Q: What does r2SCAN give for YAl (space group Pbcm)?
A: The C_abs/V of a small sphere in water (400–700 nm) is 18 μm²/μm³ and the C_abs/V of a small sphere in water (700–1350 nm) is 4.7 μm²/μm³.

Task: estimate the r2SCAN result for YbRu3B2 (space group P6/mmm).
Answer: stiffness coefficient c11 336 GPa, stiffness coefficient c12 195 GPa, stiffness coefficient c13 147 GPa, stiffness coefficient c33 408 GPa and stiffness coefficient c44 125 GPa

Task: estimate the r2SCAN result for Sr2CuGe3 (space group Fmmm).
Answer: avg. Bader vol. (Sr) 19.9 Å^3, avg. Bader vol. (Cu) 20.4 Å^3 and avg. Bader vol. (Ge) 27.7 Å^3

Task: estimate the r²SCAN+rVV10 result for C9H16N3O2P (space group P2_1).
Answer: b-axis electron effective mass 3.5 m0, electron effective mass at 6° from [101] 5.8 m0 and electron effective mass at 12° from [10−1] 13 m0

Task: estimate the r2SCAN result for CsIrWO6 (space group Imma).
Answer: volume 14.9 Å³/atom

Q: What does r2SCAN give for Nd3NS3 (space group Pnma)?
A: The bulk modulus B_0 is 60 GPa.

Q: What does r2SCAN give for Sr6Pd2Au (space group P-31m)?
A: The bulk modulus B_0 is 25 GPa.

Q: What does r2SCAN give for BiMgPtO6 (space group P4_2nm)?
A: The stiffness coefficient c11 is 203 GPa, the stiffness coefficient c12 is 155 GPa, the stiffness coefficient c13 is 115 GPa, the stiffness coefficient c33 is 343 GPa, the stiffness coefficient c44 is 72.4 GPa and the stiffness coefficient c66 is 153 GPa.